{"formula": "monoclinic Cu3Ga2(SeO3)6", "sg": "P2_1/c, #14", "xc": "r2SCAN+U", "ΔHf [eV/atom]": -1.1}
{"formula": "V3Ru3Pt2", "sg": "Pmmm", "xc": "r2SCAN meta-GGA", "vanadium 3d occupation number per atom": 3.8, "occupied V 3d band centre relative to EF [eV]": -2.20, "ruthenium 4d occupation number per atom": 7.3, "occupied Ru 4d band centre relative to EF [eV]": -2.89, "platinum 5d occupation number per atom": 8.8, "occupied Pt 5d band centre relative to EF [eV]": -4.40}
{"formula": "orthorhombic intermetallic Co5RuAl6", "sg": "Cmmm, #65", "xc": "r2SCAN meta-GGA", "avg. Bader vol. (Co) [Å3]": 17.4, "avg. Bader vol. (Ru) [Å3]": 23.5, "avg. Bader vol. (Al) [Å3]": 5.0}
{"formula": "hexagonal intermetallic BaMg6Sn4", "sg": "P-6m2, #187", "xc": "r2SCAN meta-GGA", "ωp [eV]": 3.06, "root-mean-square Fermi velocity [×10⁵ m/s]": 6.64, "ρ0λ product [×10⁻¹⁶ Ω m²]": 36.1, "minimum unscreened plasma frequency [eV]": 1.61, "ωp,max [eV]": 3.57, "resistivity scaling figure of merit ρλ for the best axis [×10⁻¹⁶ Ω m²]": 26.8}
{"formula": "Sr2ZrWO6", "sg": "P-1", "xc": "r2SCAN+U shifted to the HSE06 gap", "RI (long-wavelength limit)": 2.25, "ε∞": 5.07, "real part of the complex refractive index at 589 nm": 2.44, "long-wavelength birefringence": 0.045, "birefringence Δn at 589 nm": 0.136, "direct absorption onset at α = 1 μm⁻¹ [eV]": 2.60}
{"formula": "orthorhombic vanadium(III) phosphate (VPO4)", "sg": "Pnma, #62", "xc": "HSE06 hybrid DFT", "calculated smallest valence-to-conduction band separation at the same k-point [eV]": 3.17}
{"formula": "monoclinic K3NaF6 (potassium sodium fluoride)", "sg": "C2/c, #15", "xc": "r2SCAN shifted to the HSE06 gap", "index of refraction at 589 nm along a principal axis tilted 38° from a": 1.33, "refractive index at 589 nm at 43° to the c axis": 1.56, "RI at 589 nm (along b)": 1.75}
{"formula": "HfFeBC", "sg": "P4/nmm", "xc": "r2SCAN meta-GGA", "atomic volume [Å3/atom]": 11}
{"formula": "tetragonal intermetallic Ca2Au3GaAl4", "sg": "P-4m2, #115", "xc": "r2SCAN meta-GGA", "PDOS(EF) of calcium 3d orbitals per eV per atom of Ca": 0.43, "PDOS(EF) of gold 5d orbitals per eV per atom of Au": 0.094, "PDOS(EF) of gallium 4s orbitals per eV per atom of Ga": 0.053, "PDOS(EF) of gallium 4p orbitals per eV per atom of Ga": 0.29, "PDOS(EF) of aluminum 3p orbitals per eV per atom of Al": 0.47}
{"formula": "orthorhombic intermetallic PdCuAuGa", "sg": "Pmmm, #47", "xc": "r2SCAN meta-GGA", "Im ε_inter at ħω = 3 eV": 9.4, "Im ε_inter at ħω = 5 eV": 7.1}
{"formula": "La3Cu4", "sg": "Cmcm", "xc": "r2SCAN meta-GGA", "real relative permittivity (n² − k²) at 633 nm": -12, "imaginary part of the dielectric constant at a wavelength of 633 nm": 19}
{"formula": "tetragonal Ba4CaTi5O15 (barium calcium titanium oxide)", "sg": "P4/mmm, #123", "xc": "HSE06 hybrid DFT", "calculated Eg^SOC [eV]": 3.19}
{"formula": "monoclinic Y6SnGe2S3", "sg": "C2/m, #12", "xc": "r2SCAN meta-GGA", "shortest Y–S bond length [angstrom]": 2.81, "shortest Y–Ge bond length [angstrom]": 2.86, "shortest Y–Sn bond length [angstrom]": 2.98}
{"formula": "tetragonal intermetallic LaPt3Ga4", "sg": "P4/mmm, #123", "xc": "r2SCAN meta-GGA", "Im ε_inter at ħω = 3 eV": 13, "Im ε_inter at ħω = 5 eV": 6.6}
{"formula": "rhombohedral RbNpSe2 (rubidium neptunium selenide)", "sg": "R-3m, #166", "xc": "r2SCAN+rVV10", "energy separation between the spin-up and spin-down valence band maxima [eV]": 1.83, "CBM offset between the two spin channels [eV]": 0.48}
{"formula": "BaHgO2", "sg": "R-3m", "xc": "r2SCAN meta-GGA", "principal EFG component Vzz at the Ba site [×10²¹ V/m²]": 10.8, "electric field gradient asymmetry η at the barium nucleus": 0.00, "magnitude of CQ(Ba) [MHz]": 61.6, "highest-frequency Ba NQR line [MHz]": 30.8, "principal EFG component Vzz at the O site [×10²¹ V/m²]": 13.5, "electric field gradient asymmetry η at the oxygen nucleus": 0.00}
{"formula": "trigonal LiInNpCl6 (lithium indium neptunium chloride)", "sg": "P-31c, #163", "xc": "r2SCAN+rVV10", "ΔHf [eV/atom]": -1.9}
{"formula": "La5GeTe4", "sg": "I4/m", "xc": "r2SCAN+rVV10", "real relative permittivity (n² − k²) at 633 nm": 3.9, "imaginary part of the dielectric constant at a wavelength of 633 nm": 5.9}
{"formula": "rhombohedral SrBi2O3(TeO3)", "sg": "R3, #146", "xc": "r2SCAN meta-GGA", "avg. Bader vol. (Sr) [Å3]": 18.0, "avg. Bader vol. (Bi) [Å3]": 21.3, "avg. Bader vol. (Te) [Å3]": 18.9, "avg. Bader vol. (O) [Å3]": 15.9}
{"formula": "tetragonal intermetallic Rh2ZnSn", "sg": "P4/mmm, #123", "xc": "r2SCAN meta-GGA", "Im ε_inter at ħω = 0.5 eV": 37, "Im ε_inter at ħω = 0.75 eV": 24, "Im ε_inter at ħω = 1 eV": 20, "Im ε_inter at ħω = 1.25 eV": 20, "Im ε_inter at ħω = 1.5 eV": 19, "Im ε_inter at ħω = 2 eV": 15}
{"formula": "Sc3SeBr4Cl3", "sg": "P3m1", "xc": "r2SCAN+SOC", "magnitude of the valence-band spin splitting [meV]": 8, "conduction-band spin splitting [meV]": 0.00}
{"formula": "orthorhombic intermetallic La2RhPt9", "sg": "Cmmm, #65", "xc": "r2SCAN meta-GGA", "atomic volume [Å3/atom]": 19}
{"formula": "tetragonal intermetallic NbMnRh6", "sg": "P4/mmm, #123", "xc": "r2SCAN meta-GGA", "ΔHf [eV/atom]": -0.4}
{"formula": "tetragonal intermetallic ZrZn7", "sg": "P4/mmm, #123", "xc": "r2SCAN meta-GGA", "compression modulus [GPa]": 100}
{"formula": "monoclinic TlAgPuBr5 (thallium silver plutonium bromide)", "sg": "C2/c, #15", "xc": "r2SCAN+U", "thallium 6s occupation number per atom": 2.0, "centre of gravity of the occupied Tl 6s states with respect to the top of the valence band [eV]": -3.92, "thallium 6p occupation number per atom": 0.7, "silver 4d occupation number per atom": 9.9, "centre of gravity of the occupied Ag 4d states with respect to the top of the valence band [eV]": -2.11, "plutonium 6d occupation number per atom": 1.8}
{"formula": "monoclinic Pd8B2As", "sg": "C2/m, #12", "xc": "r2SCAN meta-GGA", "mean ε2 over 800–2500 nm (interband only, no Drude term)": 34}
{"formula": "NpPd5Al2", "sg": "I4/mmm", "xc": "r2SCAN meta-GGA", "principal EFG component Vzz at the Al site [×10²¹ V/m²]": -0.49, "electric field gradient asymmetry η at the aluminum nucleus": 0.03, "magnitude of CQ(Al) [MHz]": 1.74, "highest-frequency Al NQR line [MHz]": 0.522}
{"formula": "orthorhombic intermetallic Pd5AgAu6", "sg": "Cmmm, #65", "xc": "r2SCAN meta-GGA", "C11 [GPa]": 196, "C12 [GPa]": 137, "C13 [GPa]": 150, "C22 [GPa]": 195, "C23 [GPa]": 153, "C33 [GPa]": 192}
{"formula": "tetragonal Cu3NbO4 (copper niobium oxide)", "sg": "I-42m, #121", "xc": "HSE06 hybrid DFT", "calculated VBM–CBM gap [eV]": 1.4}
{"formula": "orthorhombic AgScSbS4", "sg": "Imma, #74", "xc": "r2SCAN meta-GGA", "principal EFG component Vzz at the Sb site [×10²¹ V/m²]": -4.15, "electric field gradient asymmetry η at the antimony nucleus": 0.50, "magnitude of CQ(Sb) [MHz]": 54.5, "highest-frequency Sb NQR line [MHz]": 15.6}
{"formula": "Sr2Ni2In", "sg": "Cmmm", "xc": "r2SCAN meta-GGA", "ωp [eV]": 3.91, "root-mean-square Fermi velocity [×10⁵ m/s]": 5.04, "ρ0λ product [×10⁻¹⁶ Ω m²]": 17.7, "minimum unscreened plasma frequency [eV]": 3.76, "ωp,max [eV]": 4.14, "resistivity scaling figure of merit ρλ for the best axis [×10⁻¹⁶ Ω m²]": 16.9}
{"formula": "Mg2Rh5ZnSi2", "sg": "P4/mbm", "xc": "r2SCAN meta-GGA", "lightness in the CIE L*a*b* color space": 77, "redness (a*)": -1, "CIELAB b* (+ yellow, − blue)": 6, "C*ab": 6}